{"formula": "YNbO4", "sg": "I41/amd", "xc": "DFT (r2SCAN)", "me* (∥ ab) [m_0]": 1.2, "electron effective mass along the c axis [m_0]": 0.85}
{"formula": "In₅CuSe₈", "sg": "#5", "xc": "r2SCAN+rVV10", "single-crystal elastic constant C11 [GPa]": 69.0, "single-crystal elastic constant C12 [GPa]": 29.0, "single-crystal elastic constant C13 [GPa]": 11.3, "single-crystal elastic constant C22 [GPa]": 49.4, "single-crystal elastic constant C23 [GPa]": 28.0, "single-crystal elastic constant C33 [GPa]": 68.5}
{"formula": "Cd₂Rb₃F₇", "sg": "#139", "xc": "r2SCAN shifted to the HSE06 gap", "static refractive index n(0)": 1.48, "electronic part of the relative permittivity (εel)": 2.18, "RI at 589 nm": 1.49, "long-wavelength refractive-index anisotropy": 0.002, "birefringence at a wavelength of 589 nm": 0.002, "constringence": 79}
{"formula": "PtNi₃La₂As₄", "sg": "#115", "xc": "hybrid DFT (HSE06)", "calculated energy gap [eV]": 0.00}
{"formula": "PbLuCuSe3", "sg": "Cmcm", "xc": "DFT (r2SCAN)", "electron DOS mass mde [m_0]": 1.6, "effective density of states for electrons at room temperature [cm^-3]": 5e+19, "energy of the next conduction band above the lowest one [eV]": 0.29, "mh* [m_0]": 0.82, "m*_DOS,h [m_0]": 1.1, "effective density of states for holes at room temperature [cm^-3]": 3.1e+19}
{"formula": "Ni2Cu3Ga8", "sg": "Cmmm", "xc": "DFT (r2SCAN)", "worst-axis resistivity scaling figure of merit ρ0 × λ [×10⁻¹⁶ Ω m²]": 10.7}
{"formula": "Al₄Ga₂La₃", "sg": "#12", "xc": "DFT (r2SCAN)", "worst-axis resistivity scaling figure of merit ρ0 × λ [×10⁻¹⁶ Ω m²]": 27.5}
{"formula": "CsN₂H₅", "sg": "#62", "xc": "DFT (r2SCAN)", "pressure coefficient of the band gap dE_g/dP [meV/GPa]": 282, "calculated dE_g/d ln V [eV]": -3.84, "calculated direct band gap deformation potential ∂Eg,dir/∂ln V [eV]": -3.84, "hydrostatic bulk modulus [GPa]": 13.6}
{"formula": "Zn₁₅Ag₂Ba₂", "sg": "#166", "xc": "DFT (r2SCAN)", "single-crystal elastic constant C11 [GPa]": 113, "single-crystal elastic constant C12 [GPa]": 48.5, "single-crystal elastic constant C13 [GPa]": 41.1, "single-crystal elastic constant C33 [GPa]": 91.1, "single-crystal elastic constant C44 [GPa]": 27.9, "single-crystal elastic constant C14 [GPa]": 0.3}
{"formula": "Rh₅FeMg₂B₂", "sg": "#127", "xc": "DFT (r2SCAN)", "shear modulus μ [GPa]": 99.7, "modulus of elasticity [GPa]": 256, "Poisson's ratio σ": 0.29, "calculated density [g cm⁻³]": 8.42, "hydrostatic bulk modulus [GPa]": 199, "universal anisotropy": 0.08}
{"formula": "Au₂BaSi₂", "sg": "#70", "xc": "DFT (r2SCAN)", "partial DOS of Ba 5d states at EF per eV and Ba atom": 0.41, "partial DOS of Au 5d states at EF per eV and Au atom": 0.064, "partial DOS of Si 3p states at EF per eV and Si atom": 0.28}
{"formula": "NbWMo4", "sg": "C2/m", "xc": "DFT (r2SCAN)", "smallest molybdenum–molybdenum separation d_min [Å]": 2.70, "distance between the nearest tungsten and molybdenum atoms [Å]": 2.74, "distance between the nearest niobium and molybdenum atoms [Å]": 2.76}